DFT results

Task: estimate the strained cells' levels (r2SCAN, without spin-orbit coupling) result for MoSeS in #160 (temperature: 300, bands: hse06, carriers: holes, doping: 19).
Answer: holes' deformation potential 4.2 eV

Task: estimate the strained cells' levels (r2SCAN, without spin-orbit coupling) result for CuBr-IV in #129 (temperature: 300, bands: hse06, carriers: holes, doping: 19).
Answer: holes' deformation potential 1.1 eV

Q: What does strained cells' levels (r2SCAN, without spin-orbit coupling) give for NaInS2 in R-3m (temperature: 300, bands: hse06, carriers: holes, doping: 19)?
A: The holes' deformation potential is 2.1 eV.

Task: estimate the strained cells' levels (r2SCAN, without spin-orbit coupling) result for BiYBr6 in #149 (temperature: 300, bands: hse06, carriers: holes, doping: 19).
Answer: holes' deformation potential 0.8 eV

Q: What does strained cells' levels (r2SCAN, without spin-orbit coupling) give for bromellite (BeO) (temperature: 300, bands: hse06, carriers: holes, doping: 19)?
A: The holes' deformation potential is 2.4 eV.

Q: What does strained cells' levels (r2SCAN, without spin-orbit coupling) give for MgZnO2 in I41/amd (temperature: 300, bands: hse06, carriers: holes, doping: 19)?
A: The holes' deformation potential is 2.9 eV.

Q: What does strained cells' levels (r2SCAN, without spin-orbit coupling) give for BeLi6O4 in #63 (temperature: 300, bands: hse06, carriers: holes, doping: 19)?
A: The holes' deformation potential is 2.5 eV.

Q: What does DFT-r2SCAN give for Be2MgN2 in #164 (temperature: 300, carriers: holes, doping: 19)?
A: The holes' deformation potential is 2.8 eV, the electronic permittivity, as AMSET was given it is 4.4, the static permittivity, as AMSET was given it is 11.6, the polar phonon's effective energy is 94 meV and the longitudinal modulus, as AMSET was given it is 441 GPa.

Task: estimate the strained cells' levels (r2SCAN, without spin-orbit coupling) result for MgLu2Se4 in #166 (temperature: 300, bands: hse06, carriers: holes, doping: 19).
Answer: holes' deformation potential 2.3 eV

Q: What does strained cells' levels (r2SCAN, without spin-orbit coupling) give for tetragonal KN3 (temperature: 300, bands: hse06, carriers: holes, doping: 19)?
A: The holes' deformation potential is 0.7 eV.

Task: estimate the strained cells' levels (r2SCAN, without spin-orbit coupling) result for TaTiInO6 in #7 (temperature: 300, bands: hse06, carriers: holes, doping: 19).
Answer: holes' deformation potential 1.0 eV

Task: estimate the strained cells' levels (r2SCAN, without spin-orbit coupling) result for MgLi2S2 in #164 (temperature: 300, bands: hse06, carriers: holes, doping: 19).
Answer: holes' deformation potential 3.0 eV

Task: estimate the strained cells' levels (r2SCAN, without spin-orbit coupling) result for ordered PdI0.5Cl1.5 in #1 (temperature: 300, bands: hse06, carriers: holes, doping: 19).
Answer: holes' deformation potential 2.2 eV

Q: What does strained cells' levels (r2SCAN, without spin-orbit coupling) give for ordered GeAs0.5P1.5 in #62 (temperature: 300, bands: hse06, carriers: holes, doping: 19)?
A: The holes' deformation potential is 2.4 eV.

Task: estimate the strained cells' levels (r2SCAN, without spin-orbit coupling) result for ZnNa2S2 in #72 (temperature: 300, bands: hse06, carriers: holes, doping: 19).
Answer: holes' deformation potential 0.9 eV

Task: estimate the strained cells' levels (r2SCAN, without spin-orbit coupling) result for CuLi3S2 in #115 (temperature: 300, bands: hse06, carriers: holes, doping: 19).
Answer: holes' deformation potential 1.2 eV